tetragonal Ba₂MgAu₃Ge₄ (P4̄m2, No. 115), Bi replacing Ge (BiGe) (site 1 of 3), 1 of 16 replaced by r²SCAN+D3(BJ)-ATM+SOC => density of states within about 0.4 eV of the Fermi level 0.352 states/eV per atom
tetragonal Sc₂Pt₂In (P4/mbm, No. 127) by r²SCAN+D3(BJ)+SOC => density of states within about 0.4 eV of the Fermi level 0.579 states/eV per atom
rhombohedral PtNi₂Sn₄ (R3̄m, No. 166), neutral Pt-on-Sn antisite (PtSn) (10-fold site), simulation box of 28 atoms by HISS => density of states within about 0.4 eV of the Fermi level 0.300 states/eV per atom
YPd5Al (P4/mmm), Ni substituting for Pd (12-fold site), 1 in 20 by optPBE-vdW => density of states within about 0.4 eV of the Fermi level 0.518 states/eV per atom